Computed values

SiH(CH₃)₃* dissociation into SiH(CH₃)₂* and CH₃* on F-precovered Ir(111) (11.6 F/nm²), lateral cell area: 1.03 nm² by r2SCAN+rVV10//rev-vdW-DF2 (remark: the same calculation in rev-vdW-DF2 missed its lab check on clean surfaces' barriers; only an estimate, as no saddle converged; the clean surface's value is doubtful; it binds differently on the clean surface) → ΔΔE_TS (covered − clean, each vs. gas phase) -2.61 eV
amorphous indium gallium oxide with an atomic In:Ga ratio of 3:1, hydroxyl's O at interstitial H (charge +1) by r2SCAN with a full core hole (remark: such values missed their lab check; a learned potential made the glass; some sites aren't minima in HSE06; some sites include a lasting rearrangement of the glass) → mean O K-edge centroid energy for O bonded to 3 In (17 sites, 528–548 eV window, 1 eV broadening, calibrated against the experimental ZnO peak) 539.19 eV, O K-edge XAS centroid (528–548 eV, 1 eV broadening, calibrated to the measured ZnO peak), averaged over the 3 sites bonded to 1 In and 1 Ga 539.27 eV, O K-edge XAS onset shift vs. the same atom without the defect (mean of 33 sites) 1.93 eV, change in onset energy of an atom's O K-edge absorption on introducing the defect, lowest of 33 sites 1.18 eV, shift of the O K-edge absorption threshold with respect to the same atom in the absence of the defect, maximum across 33 sites 2.40 eV, site-to-site variation in the shift of the oxygen K-edge onset (1σ, 33 sites) 0.29 eV
amorphous indium zinc oxide with an atomic In:Zn ratio of 5:1, In atom (bonded to 6 O; 3.67 Å from the defect) at an O vacancy (charge +2; the missing O was bonded to 1 In and 2 Zn; nearest metals Zn at 2.0 Å, Zn at 2.1 Å, In at 2.3 Å, Zn at 3.2 Å and In at 3.6 Å) by HSE06 on r2SCAN geometries (remark: such values missed their lab check, which had only other elements; a learned potential made the glass) → nuclear quadrupole interaction constant C_Q(¹¹⁵In) 226 MHz
Al₂O₃(11̄02) (α phase, clean surface), ordered monolayer of the phosphonic acid C18H39O3P (R-PO(OH)2 → RPO3H* + H*, R = octadecyl, H* on a surface anion), molecular coverage 4.11 nm⁻², 1 per periodic cell by optB88-vdW on rev-vdW-DF2 geometries (remark: not checked against measurements) → average reaction energy per adsorbate (uncoated surface and gas as reference, negative = favourable) -6.24 eV
elementary step *Zn(C₂H₅)₂ + *WCl₆ → *Zn(C₂H₅)₂Cl + *WCl₅ on the W(110) surface by r2SCAN+rVV10//rev-vdW-DF2 (remark: this method puts whole depositions too far uphill; a bond is so stretched that an adsorbate may be little more than its pieces) → ΔrE for separately adsorbed species -2.17 eV
Si-I, Pt_Si-S_Si pair, charge +1, spin 1/2, about C1 symmetry, nucleus: Si with 4 Si at 2.35 to 2.37 Å, 5.97 Å from the atom with the most spin by r2SCAN on HSE06 geometries → atomic spin population (Voronoi partitioning) 0.026 electrons
hydrolytic cleavage of the silicon–oxygen bond of the SiGe model compound Si(GeH₃)₃-OH by H2O in an aqueous medium, associative route in pure H₂O, 3 explicit waters in addition to the reactants by ωB97M-V/SMD//B3LYP-D4 (remark: this method missed its lab check; the change with temperature is unreliable) → Gibbs free energy of activation ΔG‡ at 80 °C for the greatest climb from the reactants or any previously reached minimum 93.5 kJ/mol, log10 of the per-bond transition state theory rate in s⁻¹ at 80 °C in pure H2O -1.0, Gibbs free energy of activation ΔG‡ at 160 °C for the greatest climb from the reactants or any previously reached minimum 107.8 kJ/mol, log10 of the per-bond transition state theory rate in s⁻¹ at 160 °C in pure H2O 0.0
gas-phase dissociative electron attachment e⁻ + Pt(C2Me2)(CO)2 → Pt(C2Me2)(CO)⁻ + CO, C2Me2: 2-butyne by r2SCAN-D4//ωB97X-D3(BJ) (remark: not checked against measurements) → thermodynamic threshold (T = 0 K) 0.71 eV
β-Si₃N₄(0001) surface terminated with 6.0 NH₂ and 6.0 NH per nm², band of the symmetric N-H stretch of weakly hydrogen-bonded NH2 bonded to Si (3 modes per cell) at the reacting site before the step N-H* + RuCp2 → N-Ru(C5H5)* + CpH, A_cell = 1.5 nm² by rev-vdW-DF2 (remark: not checked against measurements) → infrared intensity per cell for polarization perpendicular to the surface 0.1 km/mol
Na on free-standing pristine 1L 1H-WSe₂ under +4% biaxial strain (tensile), at the first-order saddle point of the penetration path by r2SCAN+rVV10 → E_def(sheet) 4.20 eV
chlorine-passivated (2×1) reconstruction of the germanium (001) surface, outside the reaction site, reaction Ge2H6(g) → Ge2H5* + H* (dissociative adsorption) at the two atoms of one dimer (bare Ge and bare Ge), lateral cell area of 2.56 nm² by HSE06-D3(BJ)//r2SCAN+rVV10 with a ωB97M-V cluster correction (remark: not checked against measurements) → adsorption energy before reaction (negative if bound) -0.91 eV, E_rxn (product vs. separated reactants) -2.05 eV
a-InGaZnO₄ (low density, 4.75 g/cc), O atom (bonded to 2 Ga and 1 Zn; 3.61 Å from the defect) at an O vacancy with one H 4.3 Å away (charge +1; as H on metal; the missing O was bonded to 2 In and 1 Ga; the metals nearest to the vacant site are Ga at 1.9 Å, In at 2.4 Å, In at 2.9 Å, Zn at 3.3 Å and Zn at 4.0 Å) by r²SCAN (remark: not checked against measurements; a learned potential made the glass; without the cell's charged background, about 0.2 eV higher per unit of positive charge; with the core hole its sign may differ) → initial-state O 1s core-level shift (CLS) from the mean O binding energy in the defect-free film 0.51 eV, O 1s binding energy shift in the initial-state approximation, relative to the same atom without the defect -0.04 eV
CH₂F₂ adsorbed on the Rh (100) facet by r2SCAN+rVV10//rev-vdW-DF2 (remark: the same calculation in rev-vdW-DF2 missed its lab check on binding energies) → harmonic-oscillator adsorption free energy at 10 Pa, 200 °C 0.71 eV, harmonic-oscillator adsorption free energy at 10 Pa, 300 °C 0.91 eV, harmonic-oscillator adsorption free energy at 10 Pa, 400 °C 1.11 eV
cubic BAs in F4̄3m, cubic, point defect Brᵢ, ground-state configuration along the migration path by GGA-PBEsol (remark: not checked against measurements) → lowest principal elastic dipole moment at charge +1 and EF = Ev (positive sign: defect expands the lattice) 10.5 eV, intermediate principal double-force moment of the defect (elastic dipole, positive = expansive), charge +1, Fermi level at the top of the valence band 15.2 eV, largest principal value of the elastic dipole tensor in charge state +1 with the Fermi level at the VBM (positive for lattice expansion) 48.0 eV
rutile GeO₂, point defect Nb_Ge, most stable geometry for each charge state by r²SCAN (remark: not checked against measurements) → defect relaxation volume for q = 0 8.3 Å^3
overall reaction Mo(PF₃)₆(g) + 4 SiHCl₃(g) = MoSi₂(s) + 2 SiCl₄(g) + 6 PF₃(g) + 4 HCl(g) by r2SCAN+rVV10//rev-vdW-DF2 (remark: this method missed its lab check, putting depositions too far uphill) → E_elec(products) − E_elec(reactants) 6.03 eV, ΔrG at 200 °C, pi = 1 bar for every gas 0.55 eV, ΔrG at 300 °C, pi = 1 bar for every gas -0.49 eV, ΔrG at 400 °C, pi = 1 bar for every gas -1.51 eV
individual tungsten atom adsorbed on the (111) surface of gold under an equibiaxial compressive strain of 1.5% by transition-state theory on PBEsol with r2SCAN+rVV10's prefactor (remark: not checked against measurements; the adatom is metastable, as it's lower once it enters or rearranges the surface; only a scale, as the barrier is under 3 kT) → rate constant k_hop(25 °C) per path, easiest direction 2.1e+11 s⁻¹, rate constant k_hop(100 °C) per path, easiest direction 3.2e+11 s⁻¹, rate constant k_hop(250 °C) per path, easiest direction 5.2e+11 s⁻¹, rate constant k_hop(400 °C) per path, easiest direction 6.7e+11 s⁻¹
InAlP2 (P-4m2) with C on 3.12% of the In sites (3.4×10²⁰ cm⁻³), ordered alloy, periodic array of neutral dopants, at the undoped r2SCAN lattice, site symmetry m, no spin-orbit coupling by LAK on r2SCAN geometries (remark: not checked against measurements; another form is close in energy, and other methods may prefer it; other states lie between the host-like edges) → calculated eigenvalue gap between occupied and empty bands of the doped system on the k-mesh used 1.083 eV
a-InGaZnO (In:Ga:Zn = 2:3:1), O atom (bonded to 1 In and 2 Ga; to 2 Ga without the defect; 3.26 Å from the defect) at an O vacancy holding one H (charge +1; as H on metal; the missing O was bonded to 1 In, 2 Ga and 1 Zn; nearest metals Ga at 1.8 Å, Zn at 2.2 Å, In at 2.4 Å, Ga at 3.1 Å and Zn at 3.5 Å) by r²SCAN (remark: not checked against measurements; a learned potential made the glass; includes a lasting rearrangement of the glass; without the cell's charged background, about 0.2 eV higher per unit of positive charge; with the core hole its sign may differ) → initial-state O 1s core-level shift (CLS) from the mean O binding energy in the defect-free film 0.04 eV, O 1s binding energy shift in the initial-state approximation, relative to the same atom without the defect -0.01 eV
dissociation of adsorbed SiClN(CH₃)₂ into adsorbed SiN(CH₃)₂ and Cl on Ni/Si-terminated NiSi(010) (b < a < c setting) by RPBE//rev-vdW-DF2 → activation energy (Ea) relative to the adsorbed reactant state 0.79 eV
a-InGaZnO (In:Ga:Zn = 5:1:6), In atom (bonded to 6 O; to 5 O without the defect; 3.69 Å from the defect) at an O vacancy with one H 3.2 Å away (charge -1; as H on metal; the missing O was bonded to 1 In, 1 Ga and 1 Zn; the metals nearest to the vacant site are In at 1.7 Å, In at 2.0 Å, In at 2.3 Å, Zn at 2.3 Å and Zn at 3.7 Å) by LAK on r2SCAN geometries (remark: such values missed their lab check, which had only other elements; a learned potential made the glass; the structure isn't a minimum in HSE06; metals trap two of the electrons, and in HSE06 such forms are almost never as stable as charge +1) → nuclear quadrupole interaction constant C_Q(¹¹⁵In) -141 MHz
V_Ge near the GeO₂/Ge(001) interface, 5.1 Å from interface 1 into the Ge, bonded to 4 Ge atoms by HSE (remark: one site in one model; this method missed its lab check) → isotropic hyperfine coupling constant A_iso of the 73Ge nucleus with the most spin density, charge state -3 -139.9 MHz
Co substituting for Al at the Σ7 (321)[-111] symmetric tilt grain boundary in CsCl-type RuAl, one solute atom per 1.00 nm² by RPBE (remark: not checked against measurements) → Rice-Wang change in work of separation per solute atom, solute at its most stable site on either fracture surface (negative if embrittling) 0.34 eV
gas-phase protolysis Ti(N(CH3)2)2Cl2 + CH3OH → Ti(N(CH3)2)2(CH3O)Cl + HCl by PBE0-D3(BJ)//ωB97X-D3(BJ) (remark: the same calculation in ωB97M-V missed its lab check on transition metals' reaction enthalpies) → enthalpy of reaction at 298 K 20.6 kJ/mol